{"compound": "antiparallel MgCl2 (top)/PtS2 (bottom) bilayer during a lateral shift from AbC AcB to AbC BaC stacking", "system": "site order bottom to top, uppercase = anion, coherently strained layers", "method": "optB86b-vdW", "remark": "not checked against measurements; this method probably binds layers somewhat too strongly", "interlayer binding energy (in AbC AcB stacking) [meV/Å²]": 17.87, "sliding barrier (out of AbC AcB stacking) [meV per unit cell]": 13.19, "sliding barrier per area (out of AbC AcB stacking) [meV/Å²]": 1.195, "sliding barrier (out of AbC BaC stacking) [meV per unit cell]": 11.25}
{"compound": "sapphire (Al2O3)", "system": "tantalum interstitial defect, defect charge 0, electron spin 1/2, point symmetry ~C1", "method": "r2SCAN on HSE06 geometries", "net spin on all the Al atoms [electrons]": 0.06, "net spin on all the O atoms [electrons]": 0.27, "net spin on all the Ta atoms [electrons]": 0.68}
{"compound": "gaseous BMe3(SMe2)", "system": "name: (dimethyl sulfide)trimethylboron", "method": "G0W0@ωB97X-D3(BJ)//ωB97X-D3(BJ)", "binding energy of occupied level 1 (counted from the highest, with levels of like energy grouped) [eV]": 9.7, "binding energy of occupied level 2 (counted from the highest, with levels of like energy grouped) [eV]": 10.0, "binding energy of occupied level 3 (counted from the highest, with levels of like energy grouped) [eV]": 11.8, "binding energy of occupied level 4 (counted from the highest, with levels of like energy grouped) [eV]": 12.6, "binding energy of occupied level 5 (counted from the highest, with levels of like energy grouped) [eV]": 12.7, "binding energy of occupied level 6 (counted from the highest, with levels of like energy grouped) [eV]": 13.6}
{"compound": "cassiterite (SnO2)", "system": "nickel substituting for tin, overall spin moment 1 μB when the defect charge is +1, 0 μB when it is 0", "method": "HSE06", "transition level above valence band (+1/0) [eV]": 0.36, "transition level below conduction band (+1/0) [eV]": 2.50}
{"compound": "AlAs", "system": "tellurium–vacancy defect pair (Te_{As}–v_{Al}), charge -2, atom: As with 3 Al at 2.40 to 2.41 Å, 2.3 Å from the defect", "method": "HSE06 ΔSCF on r2SCAN geometries", "remark": "such values missed their lab check; one k-point can split like atoms by about 0.3 eV", "core-level As 3d binding-energy shift (relative to the perfect crystal) [eV]": -1.48}
{"compound": "diethylzinc on bare GaSb(110)", "system": "molecular adsorbate, areal density 0.63 nm⁻²", "method": "ωB97M-V//r2SCAN+rVV10", "remark": "the same calculation in r2SCAN+rVV10 missed its lab check; at best metastable, as a reacted form is lower in r2SCAN+rVV10", "adsorption energy (negative if bound) [eV]": -0.95}
{"compound": "ordered Ga0.875Al0.125As", "space_group": "F-43m", "system": "tungsten substituting for aluminum, atomically ordered alloy", "method": "DD-RSH-CAM", "highest stable charge [e]": 1, "lowest stable charge [e]": -1}
{"compound": "PtSSe (S-Pt-Se from the bottom) on SnS2 bilayer with the SnS2 layer on AbC and the PtSSe layer on CbA sites", "system": "site order bottom to top, uppercase = anion, coherently strained layers", "method": "r2SCAN+rVV10", "remark": "not checked against measurements", "energy relative to AbC AcB stacking [meV per unit cell]": 80.37, "interlayer spacing between the facing atomic planes [Å]": 3.699, "electrostatic potential step (vacuum above minus below) [mV]": 673.1}